First-principles data

* Hf4MoIr3 (No. 139): DFT-r2SCAN net magnetization 0.0 μB/atom
* B16PoSe15 (No. 8): r²SCAN+D4 net magnetization 0.0 μB/atom
* ordered Ca4Ta5.5Nb0.5O19 (No. 3): r²SCANh net magnetization 0.0 μB/atom
* Ti4VSiSb2 (I4/mcm): r²SCAN+rVV10 net magnetization 0.0 μB/atom